hexagonal WSi2 (P6222), As substituting for W, 1 in 9 by HSE -> computed gap between filled and empty levels 0.000 eV
alpha-germanium monosulfide, germanium-site vanadium, on 1 of 16 sublattice sites by r2SCAN+rVV10 -> computed gap between filled and empty levels 1.009 eV